Formula & Symmetry & Case & Theory & Result \\
\hline
Zr$_{3}$CoNi$_{2}$Al$_{3}$ & - & (10$\bar{1}$0) slab, ca. 12 Å thick, in the ordered crystal's own setting, outermost Ni sites occupied by Pt & TASK & density of states within about 0.2 eV of the Fermi level 0.648 states/eV per atom \\
monoclinic VCr$_{2}$Co$_{3}$Rh$_{2}$ & C2/m, No. 12 & - & PBEsol & volume 12 Å³/atom \\